Simulation summary

| Crystal | Symmetry | System | Functional | Result |
|---|---|---|---|---|
| Ir2Co2NiAl5 | P2/m | (110) surface, 5.3 Å film | BEEF-vdW | density of states within about 0.2 eV of the Fermi level 0.625 states/eV per atom |
| InNb4SiC2 | P-6m2, hexagonal | neutral Nb self-interstitial, 32-site supercell | DFT-HSE06 | density of states within about 0.4 eV of the Fermi level 0.329 states/eV per atom |
| zero-dimensional perovskite Cs4PbBr6 | R-3c | Cu substituting for Pb, 1 in 4 | DFT-HSE06 | substitution energy 2.08 eV |
| Pd6Ca8Sr | R-3, rhombohedral | (0001) slab, film 12.0 angstroms in thickness | DFT-r2SCAN | surface energy 0.53 J/m² |